DFT results

1. NbCu$_{2}$ (P6/mmm, #191), (11$\bar{2}$0) facet, film 10.6 angstroms in thickness: WC (remark: doubtful: it includes the strain energy of another functional's geometry) γ$_{surf}$ 2.67 J/m2